First-principles data

B3LYP-D4/C-PCM predicts that the Si-Si bond oxidation intermediate of SiH2(SiH3)-SiH3 (cluster model of Si) with HO2⁻ in aqueous solution (1 further explicit water, etchant at 1 mol/L, multistep oxidation; at this point: with the bond whole) has a distance between the central Si and the leaving Si of 2.370 Å.